DFT results

compound, space group, functional, result
VAsTe, Immm, r2SCAN meta-GGA, largest sphere-integrated spin magnetic moment 1.30 μ_B
Ba2AlRuO6, R-3m, r2SCAN shifted to the HSE06 gap, theoretical optical absorption onset relative to E_g 0.18 eV; direct absorption edge (α = 10 μm⁻¹) 3.00 eV; direct optical absorption coefficient α at λ = 589 nm 0.00 per μm; ideal solar conversion efficiency of a 0.5 micron thick PV cell without phonon-assisted absorption 7.5 %
Sr3CaPa2N6 (strontium calcium protactinium nitride), "C2/m, No. 12", r2SCAN meta-GGA, energy separation between the two highest valence bands 0.14 eV
Pt-Ag-Sn compound Pt6AgSn, "P4/mmm, No. 123", r2SCAN meta-GGA, plasma frequency ω_p 5.13 eV; RMS Fermi velocity 3.90 ×10⁵ m/s; ρλ 8.05 ×10⁻¹⁶ Ω m²; lowest plasma frequency ω_p 5.12 eV; maximum plasma energy ħω_p 5.14 eV; best-axis ρλ 8.00 ×10⁻¹⁶ Ω m²